According to DFT-HSE06, the $\mathrm{Y_{Hf}}$–$\mathrm{Va_{O}}$ complex in HfO$_{2}$ [Pca2$_{1}$] (charge +2, spin 1/2, on the O site with 3 Hf at a mean 2.10 Å, about C1 symmetry, nucleus: O with 3 Hf at 2.03 to 2.18 Å, 4.95 Å from the atom with the most spin) (remark: the electron may be partly the host's own) has an isotropic hyperfine interaction with the oxygen-17 nucleus of -3.13 MHz, an electron–nuclear dipolar coupling constant T for ¹⁷O (A∥ = A$_{iso}$ + 2T) of -3.39 MHz, an e²qQ/h for ¹⁷O of 1.81 MHz, an EFG asymmetry parameter η of 0.33, a net spin within the atom's Voronoi cell of 0.018 electrons and a s-orbital spin population in the atom's PAW sphere of 0.001 electrons.